First-principles data

WTc4 (space group I4/m, tetragonal) by DFT-r2SCAN → mass density 13.05 g/cm^3, decomposition energy (negative if stable) 118 meV atom⁻¹, cohesive energy (E_coh) 6.48 eV per atom, DOS at the Fermi level 0.92 per eV per atom
PdC (space group Cmmm) by r2SCAN+rVV10 → mass density 6.39 g/cm^3, decomposition energy (negative if stable) 1031 meV atom⁻¹, cohesive energy (E_coh) 5.05 eV per atom, DOS at the Fermi level 0.42 per eV per atom
LaNi2Au3Sb4 (space group Pm, monoclinic) by r2SCAN+rVV10 → mass density 10.14 g/cm^3, decomposition energy (negative if stable) 153 meV atom⁻¹, cohesive energy (E_coh) 3.99 eV per atom, DOS at the Fermi level 0.36 per eV per atom
LaGaMoO6 (space group P2_1/m, monoclinic) by DFT-r2SCAN → atomic volume 12.7 A^3/atom
BaFe2Ge2 (space group I4/mmm) by DFT-r2SCAN → largest local moment 2.77 μB, μ0M 0.00 T, magnitude of the spin polarization at the Fermi level 0.00 %, energy of the lowest non-ferromagnetic order relative to the ferromagnetic state -97 meV per magnetic atom
Ge3SiO8 (space group Cmmm, orthorhombic) by DFT-r2SCAN → net spin moment 0.00 μB per atom
Fr2CsSb (space group Fm-3m, cubic) by r2SCAN+rVV10 → atomic volume 49.1 A^3/atom
Ba2WPN5 (space group P21/c) by DFT-r2SCAN → atomic volume 17.5 A^3/atom
MgAl4V3O4(BO3)4 (space group Pm, monoclinic) by r2SCAN+U → calculated energy gap 2.54 eV
GaNbO2 (space group P21/m) by DFT-r2SCAN → atomic volume 14.9 A^3/atom
Ni6Ir (space group C2/m) by DFT-r2SCAN → mass density 11.56 g/cm^3, decomposition energy (negative if stable) 7 meV atom⁻¹, cohesive energy (E_coh) 5.00 eV per atom, DOS at the Fermi level 0.96 per eV per atom
HfTa2 (space group I4/mmm) by DFT-r2SCAN → net spin moment 0.00 μB per atom
Ba2Mg3O5 (space group Cmc21) by r2SCAN+rVV10 → calculated energy gap 2.55 eV
Fe4Al9 (space group I4/mmm), double counting: fixed, bands: r2scan, kelvin: 600 by r2SCAN+DMFT at 600 K with a fixed double counting, paramagnetic → energy gap from paramagnetic DMFT 0.0 eV, DMFT mass renormalization 1.45, γ_DMFT per f.u. 22.0 mJ/(mol K²), max. long-lived local moment mz (DMFT, PM phase) 0.29 μB, max. local √⟨m_z²⟩ (DMFT) 1.59 μB
(2 1 0) HfMn3Co8Si4 surface (space group Pm-3m, cubic) by DFT-r2SCAN → E_surf 2.51 J/m²
Ta2Mn2Fe2Si5 (space group Ibam, orthorhombic) by DFT-r2SCAN → largest local moment 2.42 μB, μ0M 0.00 T, magnitude of the spin polarization at the Fermi level 0.00 %, energy of the lowest non-ferromagnetic order relative to the ferromagnetic state -37 meV per magnetic atom